Calculated properties

[HSE03] cubic Al2NiMo [Fm-3m, no. 225], (001) plane strained biaxially by +3%: V/N = 13.9 A^3/atom
[PET-MAD-S 1.6 (machine-learned potential)] triclinic ZnRb3F6 [P-1, no. 2]: V/N = 18.1 A^3/atom